{"compound": "Al₂AsBi", "space_group": "No. 160", "method": "PET-OMat-S (machine-learned potential)", "E_f [eV per atom]": -0.1}
{"compound": "ZrTi₂MoSi₈", "space_group": "No. 21", "method": "PET-OMAD-S (machine-learned potential)", "E_f [eV per atom]": -0.6}
{"compound": "RuNiAl₂", "space_group": "No. 99", "method": "PBEsol", "E_f [eV per atom]": -0.7}
{"compound": "InSbSe₃", "space_group": "No. 160", "method": "PBE+D3(BJ)", "E_f [eV per atom]": -0.4}
{"compound": "Li₃SI", "space_group": "No. 146", "method": "PBE+D3(BJ)", "E_f [eV per atom]": -1.4}
{"compound": "Mg₂BVO₆", "space_group": "No. 146", "method": "rev-vdW-DF2", "remark": "doubtful: it includes the strain energy of another functional's geometry", "E_f [eV per atom]": -2.7}
{"compound": "Ge₆SSe₂Te₃", "space_group": "No. 12", "method": "PET-OMAD-S (machine-learned potential)", "E_f [eV per atom]": -0.2}
{"compound": "Sm₄Fe₃B₆", "space_group": "No. 166", "method": "PBE", "E_f [eV per atom]": -0.3}
{"compound": "Hf2ZrTiSi4", "space_group": "Pm", "method": "LDA", "remark": "doubtful: it includes the strain energy of another functional's geometry", "E_f [eV per atom]": -0.9}
{"compound": "KBiZr₂O₆", "space_group": "No. 12", "method": "LDA", "remark": "doubtful: it includes the strain energy of another functional's geometry", "E_f [eV per atom]": -2.8}
{"compound": "Al₂NP", "space_group": "No. 156", "method": "r2SCAN", "E_f [eV per atom]": -0.8}
{"compound": "Li4CaN2", "space_group": "I41/amd", "method": "PBEsol", "E_f [eV per atom]": -0.6}
{"compound": "CoRu", "space_group": "No. 123", "method": "PET-OMat-S (machine-learned potential)", "E_f [eV per atom]": 0.2}
{"compound": "MnFe₂PdNi₈", "space_group": "No. 99", "method": "r2SCAN", "remark": "doubtful: it includes the strain energy of another functional's geometry", "E_f [eV per atom]": -0.1}
{"compound": "Ba₃Gd₂WO₉", "space_group": "No. 71", "method": "PBE+U", "E_f [eV per atom]": -3.2}
{"compound": "KAlZr2O6", "space_group": "Amm2", "method": "r2SCAN", "E_f [eV per atom]": -3.1}